Zr8C2N3 (C2/m), (310) surface | r2SCAN | surface energy σ: 2.2 J m-2
perovskite lutetium chromite | r2SCAN+U | density: 8.58 g/cm^3 | ΔE vs. competing phases: -33 meV per atom
La3Ni2Sn3 (Cmcm) | r2SCAN | magnetic moment: 0.0 μB per atom
TmAlSi (Cmcm), (111) surface | r2SCAN | workfunction: 4.3 eV